First-principles data

We ran DFT (PBEsol) on the Ta-Ti compound TaTi$_{2}$ [Fd$\bar{3}$m] (remark: without LO-TO splitting) and found that its maximum zone-center phonon frequency (no LO-TO splitting) is 353 cm⁻¹.
We ran HLE17 on AlCo3 [Pm-3m] and found that its magnetic moment per atom is 1.06 μ_B/atom.
When the Pt-Pd-Ni compound PtPdNi$_{2}$ [R$\bar{3}$m] (FM) is calculated with DFT (PBEsol), the formation energy per atom is 0.08 eV atom⁻¹.
When the Mg-Zr-Pd compound MgZrPd [P$\bar{6}$2m] is calculated with SevenNet-l3i5 (machine-learned potential), the lowest zone-centre optic mode frequency (negative when imaginary) is 53.05 cm⁻¹.
When WMo2VSe8 [P3m1] is calculated with PBEsol+SOC, the magnetic moment per atom is 0.07 μ_B/atom.
We ran HSE06 hybrid DFT on Y$_{3}$Sc$_{3}$Al$_{2}$N$_{8}$ (yttrium scandium aluminum nitride) [R3m] (uniaxially strained by +0.75% along [1$\bar{1}$00]) and found that its calculated band gap is 1.06 eV.
When MgMnO2 [P21/m] (+0.75% shear strain between [100] and [010]) is calculated with DFT (PBEsol), the highest spin magnetic moment among all atomic sites is 4.309 μ_B, the energy difference ΔE with respect to the unstrained lattice is 0.126 meV per atom and the shear stress is 0.539 GPa.
We ran DFT (PBEsol) on Li$_{2}$PtH$_{6}$ (lithium hexahydridoplatinate(IV)) [Fm$\bar{3}$m] (uniaxially strained by -2% along [110]) and found that its energy difference ΔE with respect to the unstrained lattice is 0.853 meV per atom and its uniaxial stress (tension positive) is -1.458 GPa.